First-principles data

At the r2SCAN level, MgIn2SiN4 (P21/m) shows a net magnetic moment μ of 0.00 μB/atom. According to r2SCAN, Ni4Fe2N (Cmmm) has a net magnetic moment μ of 1.16 μB/atom. According to r2SCAN, SnIn2SrN4 (R3m) has a net magnetic moment μ of 0.00 μB/atom. According to r²SCANh, InMn2Cs2AsF6 (C2221) has a net magnetic moment μ of 0.00 μB/atom. According to r²SCAN+U, FeNiSmCaO6 (P-1) (remark: 4f moments left out) has a net magnetic moment μ of 0.50 μB/atom. At the r²SCAN+rVV10 level, AgBi2SbO6 (P21/m) shows a net magnetic moment μ of 0.00 μB/atom. According to r2SCAN, MgLiCsH4 (P21/m) has a net magnetic moment μ of 0.00 μB/atom. According to r2SCAN, Ga2MnSi3 (Cmmm) (remark: the magnetic order is undecided) has a net magnetic moment μ of 0.00 μB/atom. At the r2SCAN level, Zn2PdCo (Fm-3m) shows a net magnetic moment μ of 0.00 μB/atom. According to r2SCAN, Al2Ni3Mn3Ca2B2 (P6mm) has a net magnetic moment μ of 0.00 μB/atom. According to r2SCAN, AlOs3Tc4 (Pm) has a net magnetic moment μ of 0.00 μB/atom. At the r2SCAN level, Mn2Mo3C (P21) shows a net magnetic moment μ of 0.48 μB/atom. At the r2SCAN level, Be12MgC5N2 (R-3m) shows a net magnetic moment μ of 0.00 μB/atom. According to r²SCAN+U, KNiAl2(PO4)3·2H2O (C2/c) (remark: the magnetic order is undecided) has a net magnetic moment μ of 0.08 μB/atom. According to r²SCAN+rVV10, Au3V (Pm-3m) has a net magnetic moment μ of 0.00 μB/atom. According to r2SCAN, ScZr3B8 (P6/mmm) has a net magnetic moment μ of 0.00 μB/atom. According to r²SCAN+rVV10, Sn2GeO6 (P4222) has a net magnetic moment μ of 0.00 μB/atom. At the r2SCAN level, MoCu3O6 (Pa-3) shows a net magnetic moment μ of 0.00 μB/atom. At the r2SCAN level, In9B (P63/mmc) shows a net magnetic moment μ of 0.00 μB/atom. At the r2SCAN level, Sc2Re (P-3m1) (remark: the magnetic order is undecided) shows a net magnetic moment μ of 0.00 μB/atom. According to r²SCAN+rVV10, WRh2O7 (Pc) (remark: the magnetic order is undecided) has a net magnetic moment μ of 0.14 μB/atom. According to r2SCAN, MoSc2MgO6 (R3) has a net magnetic moment μ of 0.00 μB/atom. At the r²SCAN+U level, GdY3RuCl5 (P1) (remark: the magnetic order is undecided) shows a net magnetic moment μ of 0.35 μB/atom. At the r²SCAN+rVV10 level, rutile HfO2 (P42/mnm) shows a net magnetic moment μ of 0.00 μB/atom.